La4S2TeSeH4 [#12] was studied in r2SCAN+D3(BJ) (remark: doubtful: it includes the strain energy of another functional's geometry), where its alloy formation enthalpy from the P-3m1 parent compounds La2SSeH2 and La2STeH2 equals 11.36 meV per atom.

Within LDA, Au2SbSn [#6] is found to have a density of states N(E) averaged over approximately EF ± 0.2 eV of 0.416 states/eV per atom and a ⟨vF⟩ of 10.20 10⁵ m/s.

Ti3NbC2N2 [#25] was studied in LAK, where its density of states N(E) averaged over approximately EF ± 0.2 eV equals 0.443 states/eV per atom, its spin polarization ratio near the Fermi energy equals 2.88 % and its maximum local spin moment equals 0.465 Bohr magnetons.

ZnGe [Cmc21] was studied in r2SCAN (remark: doubtful), where its density of states N(E) averaged over approximately EF ± 0.2 eV equals 0.313 states/eV per atom.

Within PET-MAD-S 1.6 (machine-learned potential), ordered Ga0.2Sc0.2Al0.6N [#1] is found to have a volume per atom of 11.4 Å3/atom.

Within PBEsol, Rb2FeIr3As4 [#21] (remark: doubtful) is found to have an alloy formation enthalpy from the I4/mmm parent compounds RbIr2As2 and RbFe2As2 of -21.38 meV per atom.

Within TASK, Zn2PAt [#122] is found to have a direction-averaged hole mass mh (harmonic mean) of 0.328 m0.

Within PBEsol, Sr2CoZnO2Se2 [P3m1] (-0.5% uniaxial strain along [11-20]) (remark: not the ground state) is found to have a ΔE vs. the undeformed cell of 0.110 meV per atom and an applied uniaxial stress (σ > 0 for tension) of -0.356 GPa.

Ru5Ge [#10] (+1% [010] uniaxial strain) was studied in PBEsol (remark: doubtful: it relaxed to a cell whose proportions differ from the given one's by over 8%; without LO-TO splitting), where its highest-frequency Γ mode without LO–TO splitting equals 246 cm⁻¹.

Within HSE06, ordered ZrS1.5Se0.5 [#6] is found to have a computed min. direct gap of 1.656 eV and a direction-averaged hole mass mh (harmonic mean) of 0.731 m0.

ordered GaP0.8As0.2 [#44] was studied in PET-OMAD-S (machine-learned potential), where its bulk modulus B0 equals 75 GPa.

ordered Ta0.75Nb0.25W1.5Mo0.5 [#71] was studied in PBEsol, where its volume per atom equals 16.1 Å3/atom.

ordered In0.2Ga0.2Al0.6N [#160] was studied in PET-MAD-S 1.6 (machine-learned potential), where its ΔHf equals -1.06 eV atom⁻¹.

Within PET-OMat-S (machine-learned potential), Au3Zn2Al [Cmmm] is found to have a volume per atom of 16.3 Å3/atom.

Within LDA, PbHgSTe [#8] (remark: doubtful: the gap is so narrow that the bands may be crossed or inverted) is found to have a computed bandgap energy of 0.14 eV.

HfO2 [P42/nmc] was studied in PBEsol (remark: doubtful: two programs disagree under PBEsol), where its lowest zone-centre optic mode frequency (negative when imaginary) equals 78.05 cm⁻¹.

VWS2Te2 [#156] was studied in r2SCAN (remark: doubtful: it includes the strain energy of another functional's geometry), where its ΔHf equals -0.56 eV atom⁻¹.

ordered Ta0.75Nb0.25Te2 [#166] was studied in r2SCAN+D3(BJ) (remark: without LO-TO splitting), where its highest-frequency Γ mode without LO–TO splitting equals 245 cm⁻¹.

Within GAM, Zn3Ga [R-3m] (remark: doubtful: it relaxed to a cell whose proportions differ from the given one's by over 8%) is found to have a density of states N(E) averaged over approximately EF ± 0.2 eV of 0.266 states/eV per atom and a ⟨vF⟩ of 12.54 10⁵ m/s.

Fe2Co2Al [R-3m] was studied in LDA, where its density of states N(E) averaged over approximately EF ± 0.2 eV equals 0.625 states/eV per atom, its spin polarization ratio near the Fermi energy equals -26.28 % and its maximum local spin moment equals 2.405 Bohr magnetons.

Ta2AlC [#160] was studied in r2SCAN, where its volume per atom equals 14.3 Å3/atom.

Pd4Se [#114] (-3% equibiaxial strain in (001)) was studied in HSE06, where its computed bandgap energy equals 0.00 eV. When unstrained Pd4Se (P-421c) is measured, the band gap is 0 eV (a metal, no gap).

ZnSc2In [Pmmm] was studied in HSE06, where its ΔHf equals -0.47 eV atom⁻¹.

Within PBEsol+SOC, MgFeF6 [#148] (+2.4% equibiaxial strain in (0001)) is found to have a density of states N(E) averaged over approximately EF ± 0.2 eV of 0.586 states/eV per atom, a maximum local spin moment of 3.246 Bohr magnetons and a magnitude of the largest atomic orbital magnetic moment of 0.003 Bohr magnetons.